Computed values

the surface step MoO2Br2* + H* → MoO2Br* + HBr* on the (110) face of molybdenum was studied in r²SCAN+rVV10//rev-vdW-DF2 (remark: the same calculation in rev-vdW-DF2 missed its lab check; only an estimate, as no saddle converged; the top lies below the separated reactants or products), where its reaction barrier referenced to the separately adsorbed reactants equals 2.13 eV. the surface step CH2CHCHCO* + O* → CHCHCHCO* + OH* on the (0001) face of ruthenium was studied in optB88-vdW//rev-vdW-DF2 (remark: the same calculation in rev-vdW-DF2 missed its lab check), where its reaction barrier referenced to the separately adsorbed reactants equals 1.80 eV. Within rev-vdW-DF2, the surface step CH2CHCCHCHCHC* + O* → CHCHCCHCHCHC* + OH* on the (111) face of rhodium (remark: this method missed its lab check) is found to have a reaction barrier referenced to the separately adsorbed reactants of 1.34 eV.